First-principles data

crystal; system; method; remark; infrared intensity (per cell, field normal to the surface) [km/mol]
low-cristobalite SiO2(101) (single-silanol coverage: 4.9 nm⁻²); band of the Si-O stretch of OH bonded to Si (2 modes per cell) at the reacting site after the step O-HfI3* + NH3 → O-HfI2(NH2)* + HI (earlier: HfI4 binds at O-H and loses I as HI), 1.6 nm² surface cell; GGA-PBEsol; "not checked against measurements; another conformer than in r2SCAN+rVV10; the product may have lower forms"; 28